DFT results

1. VMn3Ag3Te8 (space group R-3m, #166): PBEsol+SOC DOS within ~0.4 eV of EF 0.552 states/eV per atom, largest local spin magnetic moment μ_spin 3.625 Bohr magnetons, maximum on-site orbital magnetic moment (absolute value) 0.066 Bohr magnetons
2. IrPt9Mg2 (space group P4/mmm, #123): optB86b-vdW DOS within ~0.4 eV of EF 0.972 states/eV per atom, degree of spin polarisation around EF -0.60 %
3. TaCaO3 (space group I4/mcm, #140): DFT-LDA DOS within ~0.4 eV of EF 0.296 states/eV per atom
4. MnMg6As2 (space group P3, #143): GGA-PBEsol DOS within ~0.4 eV of EF 0.551 states/eV per atom, degree of spin polarisation around EF -32.40 %, largest local spin magnetic moment μ_spin 3.471 Bohr magnetons, configurational energy relative to the ordered P-62m structure containing 50% unlike pairs 29.40 meV/atom
5. PbSn3Au2 (space group P-4m2, #115): HSE (remark: doubtful: the k-mesh, or the interpolation on it, may be too coarse) DOS within ~0.4 eV of EF 0.509 states/eV per atom
6. cadmium tin arsenide (CdSnAs2) (space group Ama2, #40), +0.75% (001) biaxial strain: r²SCAN DOS within ~0.4 eV of EF 0.106 states/eV per atom, strain energy Es 0.528 meV/atom, avg. in-plane stress (+ = tension) 0.466 GPa
7. Pt5Cr (space group Pm, #6): HSE (remark: doubtful: this method may have relaxed the cell to another structure than the given one) DOS within ~0.4 eV of EF 0.607 states/eV per atom, largest local spin magnetic moment μ_spin 3.472 Bohr magnetons
8. Sc2CrAuC (space group Cmmm), spins parallel: GGA-PBEsol DOS within ~0.4 eV of EF 0.679 states/eV per atom, degree of spin polarisation around EF -11.08 %, largest local spin magnetic moment μ_spin 1.364 Bohr magnetons
9. NiSb4Te7 (space group P-3m1, #164), 8 GPa: DFT-LDA (remark: doubtful: the average over energy may be far from the value at the Fermi level itself, and can even change the other way) DOS within ~0.4 eV of EF 0.450 states/eV per atom
10. SrV2O4 (space group Cmcm): optPBE-vdW DOS within ~0.4 eV of EF 0.480 states/eV per atom, degree of spin polarisation around EF 77.70 %, largest local spin magnetic moment μ_spin 1.778 Bohr magnetons
11. ordered Si1.5Sn0.5C (space group P3m1, #156): GGA-PBEsol DOS within ~0.4 eV of EF 0.148 states/eV per atom
12. BaSrCuO2F2 (space group Cmcm): LDA+U DOS within ~0.4 eV of EF 0.154 states/eV per atom